First-principles data

| Formula | Space group | Theory | Remark | Mixing enthalpy with respect to I4/mmm Ba2NiO4 and I4/mmm Sr2NiO4 [meV/atom] |
|---|---|---|---|---|
| Ni2Sr3BaO8 | #38 | DFT-r2SCAN | doubtful: it includes the strain energy of another functional's geometry | 8.542 |